DFT results

Task: estimate the r²SCAN+rVV10 result for the etch step (*Si)GeH3 + H(g) → *Si• + GeH4(g) (H• breaking the last Ge-Si back bond, from the Ge side) on Si(111):H (1 H per top Si) (A_cell = 1.15 nm²).
Answer: change in outward dipole moment per cell after the reaction step and removal of any gaseous product, relative to the surface before the step 0.00 e Å

Q: What does r²SCAN+rVV10 give for the etch step (*O)2SiF2 + HCOOH(g) → (*O)SiF2(OCHO) + *OH (HCOOH breaking the Si-O back bond; once the site has reacted with 1 HF) on SiO2 (amorphous, OH surface density 4.1/nm²) (1.45 nm² slab cell, reaction at the Si with starting bonds of 1.57 and 1.58 Å to F and 1.60 and 1.61 Å to O, of which the 1.61 Å one is cleaved) (remark: one patch of a glass that a learned potential made; one site of one small amorphous model; the surface is metastable, as it has a lower form)?
A: The change in the slab's outward dipole per simulation cell from the unreacted surface to the products before desorption is 0.11 e Å.

Q: What does r²SCAN+rVV10 give for the etch step (*Ge)3GeF + F2(g) → (*Ge)2GeF2 + *GeF (F2 breaking the Ge-Ge back bond) on Ge(111), with one H on each top Ge atom (1.25 nm² cell)?
A: The change in outward dipole moment per cell after the reaction step and removal of any gaseous product, relative to the surface before the step is -0.11 e Å.

Task: estimate the r²SCAN+rVV10 result for the etch step (*Ge)(*GeF)(*Si)SiF + HF(g) → (*GeF)(*Si)SiF2 + *GeH (HF breaking the Si-Ge back bond) on Si0.5Ge0.5(100)-(2×1), with one F on each dimer atom (at the Si that starts bonded to F at 1.59, Si at 2.35, Ge at 2.39 and Ge at 2.47 Å, whose 2.39 Å bond breaks, 1.22 nm² cell) (remark: one random arrangement of the alloy).
Answer: dipole change Δμ per cell along the outward surface normal (TS minus starting surface) 0.09 e Å, Hirshfeld atomic charge q(Ge) of the reacting atom at the TS -0.06 e, Hirshfeld atomic charge q(Si) of the reacting atom at the TS 0.27 e, Hirshfeld atomic charge q(F) of the reacting atom at the TS -0.04 e, Hirshfeld atomic charge q(H) of the reacting atom at the TS 0.11 e and change in the slab's outward dipole per simulation cell from the unreacted surface to the products before desorption 0.00 e Å

Task: estimate the r²SCAN+rVV10 result for the etch step (*N)3Si(NH2) + HF(g) + H2O(g) → (*N)3SiF + H2O(g) + NH3(g) (HF replacing NH2, with H2O as the proton's relay) on amorphous Si3N4 with 4.3 NH2 and 4.3 NH per nm² (at the Si that starts bonded to N at 1.72, N at 1.75, N at 1.77 and N at 1.77 Å, whose 1.72 Å bond breaks, 1.16 nm² cell) (remark: one patch of a glass that a learned potential made; one site of one small amorphous model; the saddle covers only a later part of the step; the surface is metastable, as it has a lower form).
Answer: dipole change Δμ per cell along the outward surface normal (TS minus starting surface) -0.11 e Å, Hirshfeld atomic charge q(Si) of the reacting atom at the TS 0.51 e, Hirshfeld atomic charge q(N) of the reacting atom at the TS -0.20 e, Hirshfeld atomic charge q(F) of the reacting atom at the TS -0.19 e and Hirshfeld atomic charge q(O) of the reacting atom at the TS -0.29 e

Q: What does r²SCAN+rVV10 give for the etch step *Ga + *NH2 + HF(g) → *Ga-F + NH3(g) (HF turning NH2 into NH3) on GaN(10-10) surface with one NH2 on every surface Ga atom and one H on every surface N atom (A_cell = 0.99 nm²)?
A: The change in outward dipole moment per cell after the reaction step and removal of any gaseous product, relative to the surface before the step is -0.16 e Å.